Calculated properties

* Hf2ZrFeCu2Al3 (space group Amm2, No. 38): r2SCAN plasma energy ħω_p 1.86 eV, rms band velocity at the Fermi level 1.73 ×10⁵ m/s, figure of merit ρ_0λ 26.9 ×10⁻¹⁶ Ω m², smallest intraband plasma frequency 1.77 eV, highest plasma frequency ω_p in any direction 1.92 eV, product of bulk resistivity and mean free path (ρ_0λ) along the optimal axis 24.2 ×10⁻¹⁶ Ω m²
* BaAg2GeSe2S2 (space group C2, No. 5): r2SCAN+rVV10 E_f -0.9 eV atom⁻¹